We ran RPBE on a complex of an interstitial oxygen atom and an aluminum-site vacancy (O_i–V_Al) in Pd2Al3 (P-3m1, No. 164) (Al vacancy at Wyckoff 1a) (remark: not checked against measurements; a lower pair with a displaced host atom isn't counted; only metastable, as the same atoms are lower as a pair) and found that its E_f − E_f,min for O sites, Pd-rich limit bounded by zero native defect formation energy is 2.02 eV, its E_f − E_f,min for O sites, Al-rich limit bounded by zero native defect formation energy is 3.09 eV and its relative formation energy of O (most stable site = 0) at chemical potentials midway between the two limits is 2.36 eV.